Computed values

Formula  Space group  Case  Theory  Remark  Result
diamond cubic silicon  No. 227  Ge(Si)-N(i) pair, total spin moment of 0 μB in the +1 charge state and 1 μB in the 0 charge state  DD-r²SCAN  such values missed their lab check  structural relaxation energy of the q = +1 state from the atomic positions of the q = 0 state 0.18 eV; Huang–Rhys factor for lattice relaxation after the charge-state change 0 → +1, evaluated in charge state +1 9.7; effective vibrational energy ħΩ of the charge +1 state along the +1/0 configuration coordinate 18 meV; structural relaxation energy of the q = 0 state from the atomic positions of the q = +1 state 0.11 eV; Huang–Rhys factor for lattice relaxation after the charge-state change +1 → 0, evaluated in charge state 0 4.6; effective vibrational energy ħΩ of the charge 0 state along the +1/0 configuration coordinate 23 meV
monoclinic zirconia  No. 14  Si(Zr)-Ti(Zr) pair, charge +1, spin 1/2, about C1 symmetry, nucleus: O with 3 Zr at 2.12 to 2.24 Å and 1 O at 2.14 Å, with the most spin  hybrid DFT (HSE06)  a lower, rearranged state exists  p-orbital spin population in the atom's PAW sphere 0.474 electrons
gaseous LaEt3  -  name: triethyllanthanum  ωB97X-D3(BJ)  -  distance from the lanthanum centre to a ligand carbon atom 2.489 angstrom; C–La–C interatomic angle 119 °
amorphous oxide with a metal composition of In:Ga:Zn = 3:2:1  -  O atom (bonded to 2 In and 1 Ga; 3.84 Å from the defect) at an O vacancy (charge +2; the missing O was bonded to 2 In and 1 Ga; nearest metals Ga at 2.3 Å, In at 2.5 Å, In at 2.6 Å, Zn at 2.9 Å and In at 3.1 Å)  LAK on r²SCAN geometries  such values missed their lab check; a learned potential made the glass  C_Q(¹⁷O) 4.46 MHz
TiO2(101) (anatase, clean surface)  -  Si atom (bonded to 3 C and Cl) of intact adsorbed SiMe3Cl, 0.86 nm⁻² coverage  r²SCAN+rVV10  at best metastable, as a reacted form is lower  minimum Si–C bond length 1.85 angstrom; longest Si–C bond 1.87 angstrom; r(Si-Cl) 2.12 angstrom; height above the topmost non-hydrogen atom of the adsorbate-free surface 2.9 angstrom
initially bare Ge(100), with buckled dimers (p(2×2)), then modified (added Cl: 1.6 per nm²)  -  recoil ejection of Cl from the surface, kick along the outward normal to the Cl atom, which has 1 Cl-Ge bond to the surface and is outermost, 1.28 nm² cell at 0 K  DFT (r2SCAN)  this method missed its lab check on differences between elements' cohesive energies  energy required to fully detach neutral Cl without re-optimisation of any atomic positions 3.61 eV
amorphous oxide with a metal composition of In:Ga:Zn = 2:1:3  -  O atom (bonded to 1 In, 1 Ga and 2 Zn; 3.22 Å from the defect) at interstitial H (charge +1; as a hydroxyl; nearest metals Zn at 2.4 Å, Zn at 2.5 Å, In at 2.5 Å, Ga at 2.7 Å and In at 2.7 Å)  DFT (r2SCAN)  such values missed their lab check; a learned potential made the glass; includes a lasting rearrangement of the glass  C_Q(¹⁷O) -2.69 MHz; EFG asymmetry parameter η 0.32
alpha-quartz germanium dioxide  -  point defect B(Ge), total magnetic moment 2 μB for q = +1 and 1 μB for q = 0, metastable configuration at q = +1  DD-r²SCAN  the same atoms are lower as another defect; the carrier changes its orbital on the way; such barriers missed their lab check, and real ones can be far lower  Marcus barrier for valence-band hole capture by the 0 charge state 0.00 eV